{"formula": "Mo2 Nb3 Ti2", "sg": "C2/m, no. 12", "xc": "r²SCAN", "incompressibility [GPa]": 173}
{"formula": "As1 Y2", "sg": "Pnma, no. 62", "xc": "r²SCAN+rVV10", "incompressibility [GPa]": 65}
{"formula": "SrHfIr2Al", "sg": "I-4m2", "xc": "r²SCAN", "incompressibility [GPa]": 123}
{"formula": "SrZr3N4", "sg": "R-3m", "xc": "r²SCAN", "incompressibility [GPa]": 205}